At the RPBE level, the Si_Ge-Li_i complex in diamond-cubic germanium [#227] (experimental lattice parameters, q = +1, point group C_2v) shows a mean distance from Li to 4 Ge neighbours (for the defect's Li, 64-site cell, one k-point) of 2.532 Å and a mean distance from Si to 4 Ge neighbours (for the defect's Si, 64-site cell, one k-point) of 2.420 Å.